Computed values

Calculations on Zr2Si(211) [I4/mcm] on WS2(0001) [P63/mmc] with r²SCAN+rVV10 (remark: this method failed a lab check: work of separation) yield a work of separation of 1.05 J/m². Calculations on Re(0001) on Pb-ended PbTiO3(100) (tetragonal perovskite structure) with r²SCAN+rVV10 (remark: this method failed a lab check: a work of adhesion's change between two substrates) yield a work of separation of 1.03 J/m², a work of adhesion (at most twice the metal's surface energy) of 1.03 J/m² and a contact angle of 133 degrees. With r²SCAN+rVV10, we obtain for Ru(0001) [P63/mmc] on MgPd(111) [Pm-3m], fit 2 a work of separation of 3.26 J/m², a shortest distance across of 2.67 Å and a contact potential of 0.863 eV. With r²SCAN+rVV10, we obtain for Pnma Nb2C(100) on R-3m BaGeF6(11-20), fit 2 (remark: this method failed a lab check: work of separation) a work of separation of 0.666 J/m². Calculations on SrAl4O7(110) [C2/c] on CaAl4O7(110) [C2/c], fit 2 with r²SCAN+rVV10 yield a work of separation of 3.46 J/m², a shortest distance across of 1.73 Å and an interface dipole of -0.488 eV. With r²SCAN+rVV10, we obtain for As2Se3(010) [P21/c] on Sr2SnS4(010) [Ama2], fit 3 a work of separation of 0.413 J/m², a shortest distance across of 2.90 Å and an interface dipole of 0.314 eV. Calculations on TiO2(112) [I41/amd] on HgF2(100) [Fm-3m] with r²SCAN+rVV10 yield a work of separation of 2.04 J/m², a shortest distance across of 1.91 Å and an interface dipole of -0.271 eV. With r²SCAN+rVV10, we obtain for Fm-3m NaCl(110) on Pnma CaTiO3(100), fit 3 a work of separation of 0.842 J/m², a shortest distance across of 2.17 Å and an interface dipole of -1.18 eV. Calculations on NdSe(100) [Fm-3m] on SiGe(110) [F-43m] with r²SCAN+rVV10 (remark: this method failed a lab check: work of separation) yield a work of separation of 1.59 J/m². Calculations on Cs(110) [Im-3m] on BaPd(010) [Cmcm] with r²SCAN+rVV10 yield a work of separation of 0.234 J/m², a shortest distance across of 4.44 Å and a contact potential of 0.00483 eV. With r²SCAN+rVV10, we obtain for BaO(100) [Fm-3m] on BaTiO3(100) [Amm2], fit 3 a work of separation of 2.38 J/m², a shortest distance across of 1.89 Å and an interface dipole of -3.18 eV. Calculations on Cu(100) [Fm-3m] on PtGe(001) [Pnma] with r²SCAN+rVV10 yield a work of separation of 2.57 J/m², a shortest distance across of 2.27 Å and a contact potential of -0.146 eV.